Simulation summary

Formula & Symmetry & Case & Functional & Remark & Formation energy [eV] \\
\hline
zinc titanium nitride & I$\bar{4}$2d & neutral zinc-on-titanium antisite, 40-atom simulation cell, with respect to the elemental phases & r²SCAN+D3(BJ)-ATM & - & 7.03 \\
Y4Zn3Ga & R-3m & neutral Zn vacancy (14-fold site), 32-atom cell, from the pure elements & HSE06 & doubtful: it includes the strain energy of another functional's geometry & 1.14 \\
AlFe$_{6}$Ge & P$\bar{6}$m2 & neutral iron monovacancy (site 2 of 2), 24-atom simulation cell, with respect to the elemental phases & SevenNet-0 (machine-learned potential) & - & 1.09 \\
ZnCu$_{4}$Sr$_{2}$Si$_{3}$ & P$\bar{4}$m2 & neutral copper self-interstitial, 30-atom simulation cell, with respect to the elemental phases & HSE06 & doubtful: it includes the strain energy of another functional's geometry & 1.36 \\
Nb$_{3}$TiCN$_{3}$ & Pm$\bar{3}$m & neutral niobium-on-titanium antisite, 32-atom simulation cell, with respect to the elemental phases & r2SCAN & - & 1.48 \\
La4AlSn3 & Pmm2 & neutral La vacancy (next to 1 Al and 6 Sn), 32-atom cell, from the pure elements & HSE06 & doubtful: it includes the strain energy of another functional's geometry & 3.02 \\
ReSSe & I$\bar{4}$m2 & neutral hydrogen interstitial, 24-atom simulation cell, with respect to the elemental phases & PBEsol & - & 1.09 \\
Al$_{2}$Sc$_{3}$YN$_{6}$ & P2/m & neutral scandium monovacancy (site 2 of 2), 24-atom simulation cell, with respect to the elemental phases & AM05 & doubtful: it includes the strain energy of another functional's geometry & 8.14 \\
NbTi$_{3}$Zr$_{2}$N$_{6}$ & P3m1 & neutral niobium-on-zirconium antisite (site 2 of 2), 48-atom simulation cell, with respect to the elemental phases & PBEsol & - & 1.25 \\
Zn$_{9}$Au$_{2}$Ca$_{3}$ & C2/m & neutral gold self-interstitial, 28-atom simulation cell, with respect to the elemental phases & mBEEF & doubtful: it includes the strain energy of another functional's geometry & 0.59 \\
GaNiRuMg & F$\bar{4}$3m & neutral nickel-on-magnesium antisite, 32-atom simulation cell, with respect to the elemental phases & r2SCAN & doubtful & 0.40 \\
CuAu$_{5}$Mn & P4/mmm & neutral manganese self-interstitial, 28-atom simulation cell, with respect to the elemental phases & PBEsol & - & 0.10 \\
Ta$_{2}$WV$_{2}$C$_{5}$ & R3m & neutral vanadium monovacancy (site 2 of 2), 40-atom simulation cell, with respect to the elemental phases & SevenNet-0 (machine-learned potential) & doubtful: the cells may differ in a second way, such as a distortion that only some of them made, so their differences needn't come from the stated change & 3.66 \\
Ga$_{2}$In$_{2}$P$_{3}$As & R3m & neutral hydrogen interstitial, 48-atom simulation cell, with respect to the elemental phases & r2SCAN & - & 1.48 \\
La2Pt3AuAl4 & P-4m2 & neutral Au vacancy, 40-atom cell, from the pure elements & PBEsol & - & 1.27 \\
MoNb$_{3}$S$_{7}$Se & R3m & neutral sulfur monovacancy (site 1 of 7), 36-atom simulation cell, with respect to the elemental phases & rVV10 & - & 3.28 \\
SrAuAs & P-6m2 & neutral Au-on-As antisite, 24-atom cell, from the pure elements & r2SCAN & - & 1.12 \\
zinc selenide & R3m & neutral selenium monovacancy (site 4 of 4), 32-atom simulation cell, Se-rich chemical potentials & r²SCAN+D3(BJ) & doubtful: it includes the strain energy of another functional's geometry & 4.07 \\
CaTiNbIr2 & I-4m2 & neutral Nb vacancy, 25-atom cell, from the pure elements & HSE06 & doubtful: it includes the strain energy of another functional's geometry & 3.37 \\
SnCuRhTi & F$\bar{4}$3m & neutral copper monovacancy, 32-atom simulation cell, with respect to the elemental phases & HSE06 & doubtful: it includes the strain energy of another functional's geometry & 0.00 \\
silver iodide & P6$_{3}$mc & neutral iodine monovacancy (site 2 of 2), 32-atom simulation cell, I-rich chemical potentials & rVV10 & - & 2.82 \\
Y8GaGe3Te4 & R-3m & neutral Ge-on-Te antisite (site 1 of 2), 32-atom cell, from the pure elements & HSE06 & doubtful: it includes the strain energy of another functional's geometry & 2.30 \\
Hf2NbVN4 & Cm & neutral N vacancy (next to 4 Hf, 1 Nb and 1 V), 32-atom cell, from the pure elements & PET-OMAD-S (machine-learned potential) & - & 3.10 \\
AlNbZrC & P$\bar{6}$m2 & neutral hydrogen interstitial, 32-atom simulation cell, with respect to the elemental phases & LDA & doubtful: it includes the strain energy of another functional's geometry & -0.60 \\
AlSbSe4 & C2/m & neutral Se vacancy (next to 2 Al and 1 Sb), 36-atom cell, from the pure elements & LDA & doubtful: it includes the strain energy of another functional's geometry & 0.04 \\
RhIrLa$_{2}$P$_{2}$O$_{2}$ & P$\bar{4}$m2 & neutral oxygen monovacancy (site 1 of 2), 32-atom simulation cell, with respect to the elemental phases & optB88-vdW & doubtful: it includes the strain energy of another functional's geometry & 5.72 \\
Zn$_{5}$Cd$_{2}$S$_{6}$Se & R3m & neutral sulfur monovacancy (site 5 of 6), 42-atom simulation cell, with respect to the elemental phases & r²SCAN+rVV10 & - & 3.69 \\
RhB & P63/mmc & neutral Rh vacancy, 32-atom cell, B-rich & PBEsol & - & 2.25 \\
In₂GaAlN₄ & Amm2 & neutral N vacancy (VN) (next to 2 Ga and 2 In), 32-atom cell, chemical potentials of the pure elements & PET-OMat-S (machine-learned potential) & - & 1.47 \\
CaPd3Au & Imma & neutral Au interstitial, 30-atom cell, from the pure elements & PBEsol & doubtful: the cell, or its vacuum, may be too small for this result & 0.68 \\
lead(II) oxide & I4/m & neutral oxygen monovacancy, 24-atom simulation cell, Pb-rich chemical potentials & r2SCAN & doubtful: it includes the strain energy of another functional's geometry & 0.95 \\
Al$_{3}$NP$_{2}$ & P3m1 & neutral phosphorus-on-aluminum antisite (site 1 of 6), 48-atom simulation cell, with respect to the elemental phases & PBEsol & - & 1.99 \\